Calculated properties

Crystal & Space group & Case & Functional & Remark & Result & measured \\
\hline
AlAs (aluminum arsenide) & - & - & SCAN & - & harmonic mean of the directional hole effective masses 0.258 mₑ & - \\
AlTiGeN & P-6m2 & at 1.5 GPa & rev-vdW-DF2 & doubtful & DOS within ~0.2 eV of EF 0.325 states/eV per atom & - \\
tetragonal Ca6As2Cl3Br3 & P-4m2, tetragonal & - & DFT (PBEsol) & - & length of lattice vector a 5.781 angstrom; length of lattice vector c 11.55 angstrom; crystal density 3.168 g/cm3; mean nearest-neighbour (NN) spacing 2.852 angstrom & - \\
K3As & Fm-3m & +2% biaxial strain in the (110) plane & DFT (PBEsol) & - & crystal density 2.391 g/cm3; mean nearest-neighbour (NN) spacing 3.473 angstrom; minimum distance from K to its nearest neighbors 3.466 angstrom; distance from potassium to the furthest atom in its first coordination sphere 3.560 angstrom; εzz (z normal to the (110) plane) -0.967 % & unstrained K3As (P63/mmc): density 2.14 g/cm³ \\